* (111) twin boundary in MnP-type NiSi with interstitial nitrogen, areal solute density 0.88 atoms/nm²: RPBE (remark: not checked against measurements) segregation energy at the most favorable site relative to the corresponding bulk NiSi site, negative if segregating -0.95 eV